Computed values

PET-OMat-S (machine-learned potential) run on Al8Pt3AgRu4 (I4/mmm, tetragonal) (remark: without LO-TO splitting) finished: ω_max(Γ) = 386 cm^-1
HSE12s run on LaAu3Al2 (P6/mmm) (remark: without LO-TO splitting) finished: ω_max(Γ) = 309 cm^-1
PET-OMAD-S (machine-learned potential) run on Sn3Pb4Si3 (Imm2) (remark: without LO-TO splitting) finished: ω_max(Γ) = 306 cm^-1
PBEsol run on Ta4Co7Ag (R-3m) (remark: without LO-TO splitting) finished: ω_max(Γ) = 387 cm^-1
SevenNet-0 (machine-learned potential) run on FeTe5 (Cmmm, orthorhombic) (remark: doubtful: it relaxed to a cell whose proportions differ from the given one's by over 8%; without LO-TO splitting) finished: ω_max(Γ) = 212 cm^-1
EAM (force field) run on Ni2Cu5 (R-3m) (remark: without LO-TO splitting) finished: ω_max(Γ) = 296 cm^-1
GFN1-xTB (tight binding) run on In5P2As2Sb (C2) (remark: without LO-TO splitting) finished: ω_max(Γ) = 331 cm^-1
MACE-MPA-0 (machine-learned potential) run on Co2RuAl4 (R3m) (remark: without LO-TO splitting) finished: ω_max(Γ) = 316 cm^-1
SevenNet-0 (machine-learned potential) run on Pd2Co3Ni2 (R3m) (remark: without LO-TO splitting) finished: ω_max(Γ) = 309 cm^-1
PET-OMAD-S (machine-learned potential) run on AlZnCu4 (C2/m, monoclinic) (remark: without LO-TO splitting) finished: ω_max(Γ) = 312 cm^-1
MACE-MPA-0 (machine-learned potential) run on Bi4CuAu4 (I-42m, tetragonal) (remark: without LO-TO splitting) finished: ω_max(Γ) = 164 cm^-1
PBEsol run on ZnHgSSe (R3m, rhombohedral), (0001) plane strained biaxially by -1.5% (remark: without LO-TO splitting) finished: ω_max(Γ) = 275 cm^-1
SevenNet-0 (machine-learned potential) run on NbFeSb (P63mc) (remark: without LO-TO splitting) finished: ω_max(Γ) = 230 cm^-1
r2SCAN run on MnPt2Al (Cmmm) (remark: not the ground state; without LO-TO splitting) finished: ω_max(Γ) = 283 cm^-1
MACE-MPA-0 (machine-learned potential) run on ordered ScAs0.5Sb0.5 (P63/mmc, hexagonal) (remark: without LO-TO splitting) finished: ω_max(Γ) = 260 cm^-1
PBEsol run on cubic K2TeCl6, constrained to the Rb2TeCl6 lattice (remark: without LO-TO splitting) finished: ω_max(Γ) = 288 cm^-1; vs lab value: unstrained K2TeCl6 (phase not stated): highest zone-centre phonon = 301 cm⁻¹ (Raman-active A1g Te-Cl stretch, IR and Raman)
MACE-MPA-0 (machine-learned potential) run on NiFeZr6 (I4/mmm, tetragonal) (remark: without LO-TO splitting) finished: ω_max(Γ) = 163 cm^-1
MACE-MPA-0 (machine-learned potential) run on Ru3WZr2Si3 (Amm2, orthorhombic) (remark: without LO-TO splitting) finished: ω_max(Γ) = 402 cm^-1
r2SCAN run on MoPt5 (P4/mmm) (remark: without LO-TO splitting) finished: ω_max(Γ) = 227 cm^-1
PET-OMat-S (machine-learned potential) run on Fe2WCSn (P4/mmm) (remark: without LO-TO splitting) finished: ω_max(Γ) = 676 cm^-1
PBEsol run on Sn8Co (P-62m, hexagonal) (remark: without LO-TO splitting) finished: ω_max(Γ) = 188 cm^-1
r2SCAN+D3(BJ) run on C7H10O5 (P21, monoclinic), pressurized to 6 GPa (remark: without LO-TO splitting) finished: ω_max(Γ) = 3249 cm^-1
PBEsol run on Ir2Ti (Pnma, orthorhombic) (remark: without LO-TO splitting) finished: ω_max(Γ) = 285 cm^-1
PET-MAD-S 1.6 (machine-learned potential) run on SnCdAgCuSe2Te2 (P1, triclinic) (remark: without LO-TO splitting) finished: ω_max(Γ) = 207 cm^-1
PET-OMat-S (machine-learned potential) run on Hf2Ir2Co2InPb (P-4m2) (remark: without LO-TO splitting) finished: ω_max(Γ) = 172 cm^-1
HSE06 run on Al3PtW2 (R-3m, rhombohedral) (remark: without LO-TO splitting) finished: ω_max(Γ) = 592 cm^-1
PET-OMat-S (machine-learned potential) run on Ni5Cr3 (Cmmm, orthorhombic) (remark: without LO-TO splitting) finished: ω_max(Γ) = 282 cm^-1
PET-OMat-S (machine-learned potential) run on cubic GaFeMn2 (remark: without LO-TO splitting) finished: ω_max(Γ) = 264 cm^-1
rVV10 run on C14H14N4S4 (P-1, triclinic) (remark: without LO-TO splitting) finished: ω_max(Γ) = 3147 cm^-1
PBEsol run on Lu2O (P-3m1, trigonal) (remark: without LO-TO splitting) finished: ω_max(Γ) = 320 cm^-1
PBEsol run on ordered CuTe0.5S0.5 (Cmc21, orthorhombic) (remark: without LO-TO splitting) finished: ω_max(Γ) = 304 cm^-1
PET-OMat-S (machine-learned potential) run on Fe8Y2SiGe (Immm, orthorhombic) (remark: without LO-TO splitting) finished: ω_max(Γ) = 370 cm^-1